First-principles data

GaSe (P-6m2); optB86b-vdW; density ρ 4.96 g/cm^3; signed distance to the hull of all other phases (positive above) -69 meV/atom; vs measured: GaSe (phase not stated): density 5040 kg/m³
K12Ti11RuS30 (P1, triclinic); r2SCANh; density ρ 2.62 g/cm^3
CsWS3(011) (Immm, orthorhombic); r2SCAN+rVV10; surface formation energy 0.16 J/m^2
Mg2SeS (I-42d, tetragonal), Li_Mg; the study of a defect (r2SCAN, against HSE06's band edges, with one trapped carrier's self-interaction removed); defect formation energy at mid-gap under the most favorable growth conditions 0.42 eV
LuYAl2O6 (Pmc2_1, orthorhombic); r2SCAN; volume 10.1 A^3/atom
RaAc9Sb6Te3Se (P4/mmm, tetragonal); r2SCAN+rVV10; bulk modulus B 53 GPa
Ga4Sb3As (Pmn2_1, orthorhombic); the study of doping limits (r2SCAN+rVV10, against HSE06's band edges); Fermi-level limit for hole doping, measured upward from the top of the valence band -1.03 eV; n-type dopability limit below the conduction-band minimum (CBM) -0.18 eV
CsKAu2 (Pmmn, orthorhombic); r2SCAN+rVV10; shear modulus 8 GPa; Young's modulus (Y) 22 GPa
Pb2ZnSF4 (Pm, monoclinic); HSE06; computed energy band gap 3.77 eV
ZnSc5GaAl4O16 (P2/m, monoclinic); r2SCAN; bulk modulus B 194 GPa
La3Co4Si2B2I (I-4m2, tetragonal); r2SCAN; density ρ 6.35 g/cm^3; signed distance to the hull of all other phases (positive above) 69 meV/atom; cohesive energy (E_coh) 5.11 eV atom⁻¹; total density of states (TDOS) at E_F 0.49 per eV per atom
CuSc5O8 (F-43m, cubic); HSE06; volume 12.3 A^3/atom